First-principles data

GeH4 adsorbed on amorphous Al2O3 with 7.2 F per nm², coverage 0.90 per nm², intact | ωB97M-V//r2SCAN+rVV10 (remark: not checked against measurements; one small patch, and a learned potential made the glass; the surface is metastable, as it has a lower form) | adsorption energy, negative when adsorption is favourable -0.47 eV
ZnO in the P63mc structure containing 8.8×10²⁰ aluminum impurities per cubic centimeter on 2.08% of the zinc lattice positions, periodically repeated neutral dopants, lattice constants fixed at the undoped r2SCAN values, no SOC | r²SCAN (remark: the same calculation in HSE06 missed its lab check) | calculated bandgap shift upon doping, measured between the host-like band edges -0.002 eV
beta-Si3N4 [P6_3/m], H in an interstitial position neighboring a B atom occupying a Si lattice site, q = 0 | r²SCAN | Q_N (Bader, single atom at r = 1.5 Å from the defect centre) -2.27 e | Q_N (Bader, single atom at r = 1.6 Å from the defect centre) -2.00 e | Q_N (Bader, single atom at r = 1.9 Å from the defect centre) -2.28 e | Q_N (Bader, single atom at r = 2.2 Å from the defect centre) -2.27 e | Q_Si (Bader, single atom at r = 2.4 Å from the defect centre) 3.07 e | Q_N (Bader, single atom at r = 2.8 Å from the defect centre) -2.30 e
tetragonal Mo2N [I4_1/amd], vacancy-mediated migration of Ru, substitutional on the Mo site, paired with V_Mo | r²SCAN | Bader charge of Ru in the lowest-energy configuration -0.58 e | magnetic moment of Ru in the lowest-energy state 0.0 μ_B | ground-state relaxation volume -3.2 Å³ | closest Ru-N contact in the lowest-energy structure 2.09 angstrom
interstitial O in amorphous Ga-Zn oxide (Ga:Zn = 1:5), at a site where it rests at charge 0 as a peroxide ion, with O bonded to Zn at 1.99 Å, Zn at 2.02 Å, and O bonded to Zn at 2.05 Å, Zn at 2.12 Å | HSE06 (relaxed in HSE06) (remark: a learned potential made the glass; not checked against measurements, and a related check on crystals missed; the RPA puts such levels lower in energy; one site in one model) | transition level ε(-2/0) measured down from the CBM 1.23 eV
amorphous In-Ga-Zn oxide (In:Ga:Zn = 10:1:1), In atom (with a share of the trapped electrons; neighbours O at 2.11, 2.11, 2.14 and 2.33 Å; nearest metal In at 3.01 Å; 2.08 Å from the defect) at an O vacancy (charge 0; the missing O was bonded to 4 In; nearest metals In at 1.9 Å, In at 2.1 Å, In at 2.3 Å, In at 2.3 Å and In at 3.4 Å) | r²SCAN (remark: not checked against measurements; a learned potential made the glass; with the core hole its sign may differ) | initial-state In 1s core-level binding energy shift relative to the In average in the defect-free film 0.39 eV | ΔE_B(In 1s, initial state) with respect to the same site in the defect-free cell 0.30 eV
hexagonal Zr6PtSb2 [P-62m], structure optimized with r2SCAN | r2SCAN + Boltzmann transport with a constant relaxation time (remark: this method missed its lab check on Hall coefficients for a constant mean free path; so anisotropic that a polycrystal's value can lie far from the mean) | ordinary R_H (B ∥ a, B → 0, 295 K) -0.394 ×10⁻¹⁰ m³/C | ordinary Hall coefficient R_0 in the low-field limit (T = 295 K, H ∥ c, negative for electrons) 19.0 ×10⁻¹⁰ m³/C | ordinary Hall effect (OHE) coefficient averaged over orientations at 295 K (weak field, negative for electrons) 6.07 ×10⁻¹⁰ m³/C
Ru(0001) with one hcp-bound O atom per four top-layer Ru atoms (2×2 periodicity), surface Ru atom (bonded to O and 9 Ru, and to C of the adsorbate; 1.1 Å below the adsorbate-free surface's top heavy atom; one of 2 alike) beside reacted AlHMe2 (split into CH4Al (on O and Ru) and CH3 (on Ru)), adsorbate coverage of 0.99 per nm² | r2SCAN ΔSCF on r2SCAN+rVV10 geometries (remark: its lab check passed, but had no case like this; other products may be lower) | Ru 3d5/2 core-level binding energy relative to E_F (calibrated against one experimental peak) 280.14 eV | Ru 3d5/2 core-level shift with respect to the substrate line 0.14 eV | initial-state term of ΔE_B(Ru 3d5/2) relative to the substrate line 0.22 eV | final-state (screening) contribution to the Ru 3d5/2 binding energy shift from the substrate line -0.08 eV
TiO2 in the rutile structure with La on 2 of the Ti sites and 1 O site left vacant in 8 formula units, minimum-energy arrangement among those tried, (110) film, biaxial in-plane strain = +2%, P1, ideal rutile coordinate system with a ≤ b | LDA (remark: the same calculation in PBEsol on the r2SCAN+rVV10 structure missed its lab check; the rutile cell is partly reconstructed; for one orientation of the dopants) | electronic dielectric constant along a 5.03 | electronic dielectric constant ε_∞ along b 5.16 | electronic (ion-clamped) permittivity along c 5.57
single Ru atom adsorbed on monolayer MoS2, before reaction with the surface | HSE06+D3(BJ)//r2SCAN+rVV10 (remark: the same calculation in r2SCAN+rVV10 missed its lab check) | energy required to remove the adatom from the surface to vacuum as a free atom 2.71 eV
cubic CoSi [P2_13], Ta atom occupying a Co lattice site | RPBE + defect scattering theory (remark: not checked against measurements; only the initial slope, as a whole at.% may add far less; may not be converged with the cell's size; it's magnetic in only some functionals) | residual resistivity increase per at.% of defects, dilute limit 2870 μΩ cm per at.%
gaseous CrO2Cl2, name: dichlorodioxochromium | ωB97M-V//ωB97X-D3(BJ) | Cl 3p contribution to the hole orbital after ionisation without geometry relaxation 92 % | O 2p contribution to the hole orbital after ionisation without geometry relaxation 8 % | RMS radius of the vertically ionized orbital 2.1 angstrom
excess Cu atom in non-crystalline HfO2, q = +2, E_F = E_g/2 above the VBM, average of the lowest-energy sites of all cells | DD-PBE0 on r2SCAN geometries (remark: not checked against measurements; a learned potential made the glass; the glass settled further in some cells) | solution energy referenced to the isolated Cu atom -1.95 eV
cubic C [Fd-3m], substitutional Te, 1×10²⁰ defects per cm³ in the -1 charge state, 1 unpaired spin each, Te displaced from the lattice site, without phonon-carrier scattering | r2SCAN + T-matrix and Boltzmann transport (remark: this method missed its lab check on dopants that give free carriers; leaves out scattering by the defect's spin or reorientation) | average phonon-defect scattering rate at 4 THz 12 ns⁻¹ | average phonon-defect scattering rate at 6 THz 350 ns⁻¹ | average phonon-defect scattering rate at 8 THz 610 ns⁻¹ | average phonon-defect scattering rate at 12 THz 170 ns⁻¹ | average phonon-defect scattering rate at 16 THz 210 ns⁻¹ | average phonon-defect scattering rate at 24 THz 200 ns⁻¹
CH2CN(ads) → CH2(ads) + CN(ads) on mixed-terminated (Al/Co) CoAl(110) | rev-vdW-DF2 (remark: not checked against measurements) | ΔE_r (each adsorbed species calculated separately) 0.05 eV
tetragonal YIrSi3 [I4mm], structure optimized with r2SCAN | HSE06 + Boltzmann transport with a constant mean free path (remark: the same calculation in r2SCAN missed its lab check) | effective carrier density derived from the magnitude of the averaged Hall coefficient at 295 K 6.62 ×10²² cm⁻³ | Hall mobility at 295 K divided by the mean free path in nm 0.447 cm²/(V s)
α-cristobalite SiO2(101) with 4.9 single silanols per nm², Zn atom (in C6H18HfN3OZn; bonded to O and N, and to 2 O of the surface) of the adsorbed product of the step Zn-O-H* + Hf(NMe2)4 → Zn-O-Hf(NMe2)3* + HNMe2 (earlier: ZnMe2 binds at O-H and loses Me as CH4, then H2O replaces the grafted group's Me with OH, releasing CH4), coverage 0.61 per nm² | r2SCAN ΔSCF on r2SCAN+rVV10 geometries (remark: its lab check passed, but had no case like this; its calibration, in a metal, may not carry over; the product may have lower forms) | Zn 2p3/2 core-level binding energy (CLBE, from the surface's pre-adsorption vacuum level, aligned to one measured peak) 1027.43 eV
oxidation by aqueous H2O2 of the Si-Si bond at a (100)-like SiF2-Si edge site of the H-terminated Si10 cage model of silicon, 3 additional explicit water molecules, 1 M etchant, stepwise oxidation | ωB97M-V/C-PCM//B3LYP-D4 (remark: this method missed its lab check) | largest free energy barrier at 25 °C measured from the reactants or any preceding minimum 67.2 kJ mol⁻¹ | log10(k_Eyring/s⁻¹) per bond at 25 °C with 1 mol/L etchant 1.0
single gas-phase pair of neutral Ar and Zr atoms, lowest electronic state found, relative to the separated-atom limit | scalar-relativistic MP2 (remark: not checked against measurements) | E_int at R = 0.8 Å 312.2 eV | E_int at R = 0.9 Å 202.7 eV | E_int at R = 1 Å 132.0 eV | E_int at R = 1.1 Å 89.77 eV | E_int at R = 1.2 Å 61.27 eV | E_int at R = 1.3 Å 41.78 eV
amorphous 1:3:2 indium-gallium-zinc oxide, O atom (bonded to 1 Ga and 2 Zn; 2.74 Å from the defect) at interstitial H (charge -1; as H on metal; nearest metals Ga at 1.6 Å, Zn at 2.0 Å, Ga at 2.6 Å, Ga at 2.9 Å and Ga at 3.0 Å) | r²SCAN (remark: not checked against measurements; a learned potential made the glass; usually not the lowest form at this charge; without the cell's charged background, about 0.2 eV higher per unit of positive charge; with the core hole its sign may differ) | initial-state O 1s core-level binding energy shift relative to the O average in the defect-free film -0.50 eV | ΔE_B(O 1s, initial state) with respect to the same site in the defect-free cell 0.00 eV
bare NiAl (110) substrate, surface Al atom (bonded to 6 Ni and 3 Al, and to 2 O of the adsorbate; 0.1 Å above the adsorbate-free surface's top heavy atom) beside reacted H2O2 (split into 2 × OH (on Al and Ni)), adsorbate coverage of 1.08 per nm² | r2SCAN on r2SCAN+rVV10 geometries (remark: other products may be lower) | atoms-in-molecules (AIM) charge on Al in the ground state 2.00 e | Al Bader charge (core-hole state, incl. hole charge) 0.98 e
H at an interstitial site in amorphous In-Zn oxide (In:Zn = 1:3 at. ratio) | r²SCAN (remark: a learned potential made the glass; not checked against measurements; the RPA puts such levels lower in energy; some of its traps are shallow in r2SCAN, and may ionise in a larger cell) | transition energy E(+1/-1), standard deviation over sites 0.19 eV | σ[ε(+1/-1)] over sites, any downhill hops included for each charge state 0.20 eV | standard deviation across defect sites of the +1/-1 thermodynamic transition level (non-hydride configurations excluded at charge -1) 0.16 eV
gas-phase reaction Hf(NMe2)3(OtBu) → Hf(NMe2)2(OtBu) + NMe2 | a collision-limit estimate on ωB97M-V//PBE0-D3(BJ) (remark: not checked against measurements) | log10 of an upper bound on the high-pressure rate constant in s⁻¹ at 200 °C -23.2 | log10 of an upper bound on the high-pressure rate constant in s⁻¹ at 300 °C -15.7 | log10 of an upper bound on the high-pressure rate constant in s⁻¹ at 400 °C -10.5
tetragonal Ru2Al3 [I4/mmm], Al randomly substituted for Ru, 8% of Ru sites, equivalent to 3.0 per 100 total lattice sites | PBEsol | mass density 6.63 g cm⁻³ | volumetric strain with respect to the ideal crystal with an equal number of sites (error bar of at least 0.5 percentage points) 1.0 %
the aqueous cleavage of the Sn-O bond of Sn(CH3)(OH)2-OSn(OH)2CH3 (a cluster model of a tin-oxo resist) by acid hydrolysis with H3O⁺, 3 further explicit waters, etchant at 1 mol/L, hydrolysis | ωB97M-V/C-PCM//B3LYP-D4 (remark: this method missed its lab check; no saddle was found, so a constrained structure stands in for it; includes the metal's uptake of water; the metal may hold too few waters; forms with a further bridge, which can be much lower, were left out) | ΔG_TS relative to the free reactants for Sn–O bond scission at 25 °C -8.1 kJ mol⁻¹
gas-phase dissociation ZrCl4(NCMe)⁺ → ZrCl3(NCMe)⁺ + Cl, NCMe: acetonitrile | ωB97M-V//ωB97X-D3(BJ) (remark: not checked against measurements) | E_diss at 0 K 0.91 eV
amorphous indium zinc oxide with an atomic In:Zn ratio of 1:5, In atom (neighbours O at 2.05, 2.06, 2.10, 2.22 and 2.42 Å; nearest metal Zn at 2.92 Å; 4.22 Å from the defect) at interstitial H (charge 0; as H on metal; nearest metals Zn at 1.7 Å, Zn at 1.7 Å, Zn at 2.4 Å, Zn at 2.5 Å and Zn at 2.9 Å) | HSE06 on r2SCAN geometries (remark: a learned potential made the glass; the structure isn't a minimum in HSE06; this form is never the stable one in HSE06) | s-projected atomic spin population (PAW sphere) -0.001 electrons | atomic p spin population (PAW sphere) 0.001 electrons | d contribution to the atomic spin moment inside the PAW sphere 0.001 electrons
monolayer GaSe-type AlS on a polar monolayer of CuInP2S6, √3×√3 on 1×1 cells, rotated by 30°, the polar layer strained to fit, the polar layer's dipole away from GaSe-type AlS, which lies on its side without the Cu | HSE06 on r2SCAN+rVV10 geometries (remark: not checked against measurements) | valence band offset (GaSe-type AlS's edge minus the polar layer's) 0.387 eV | valence band edge of GaSe-type AlS relative to the vacuum below the polar layer -6.210 eV | conduction band offset (GaSe-type AlS's edge minus the polar layer's) 0.502 eV | conduction band edge of GaSe-type AlS relative to the vacuum below the polar layer -3.382 eV
CH2C(CH2)NH adsorbed on the Si-terminated NiSi2(111) surface | RPBE//rev-vdW-DF2 (remark: the same calculation in rev-vdW-DF2 missed its lab check) | E_f [CH4(g)/NH3(g)/H2(g) reference] 3.39 eV
amorphous HfO2 with 6.7 OH per nm², reaction O-H* + AlCl3 → O-AlCl2* + HCl (first ligand exchange), 1.19 nm² cell | RPBE//r2SCAN+rVV10 (remark: not checked against measurements; one patch of a glass that a learned potential made) | ΔE_rxn from the separated reactants to the separated products -0.80 eV | reaction energy from separated reactants to separated products, best site found -1.24 eV | ΔE_rxn from the separated reactants to the adsorbed products, prior to desorption -0.87 eV | E_des of the gaseous product 0.07 eV
gaseous InH3(NMe3), name: trihydrido(trimethylamine)indium | PBE0-D3(BJ)//ωB97X-D3(BJ) (remark: not checked against measurements; the ion is at best metastable) | anion vertical detachment energy (anion consists of loosely bound fragments) 1.32 eV
H interstitial in amorphous In-Ga-Zn-O (In:Ga:Zn = 2:3:1), structure 5, 174 atoms per cell | r2SCAN + transition-state theory (remark: a learned potential made the glass; not checked against measurements) | H/D diffusivity ratio, D_H/D_D, at 100 °C 2.0 | H/D diffusivity ratio, D_H/D_D, at 200 °C 1.8 | H/D diffusivity ratio, D_H/D_D, at 300 °C 1.7 | H/D diffusivity ratio, D_H/D_D, at 400 °C 1.6